Calculated properties

DFT-PBEsol predicts that O diffusion along the Σ5 (310)[001] symmetric tilt grain boundary in fcc Cu (remark: the same calculation in r2SCAN missed its lab check) has a relative stability of substitutional O (energy above the lowest-energy O state there) of 0.18 eV and a ΔE(O_i) relative to the most stable O state there of 0.00 eV.
RPBE gives O diffusion along the coincidence interface of Mo(110) with Ta-terminated WC-type TaN(0001) (15:14 surface unit cells, twist angle 0.4°, in-plane strain in TaN of 1.4% and -0.7%) (remark: the same calculation in r2SCAN missed its lab check; an idealized interface) a relative stability of substitutional O (energy above the lowest-energy O state there) of 1.39 eV and a ΔE(O_i) relative to the most stable O state there of 0.00 eV.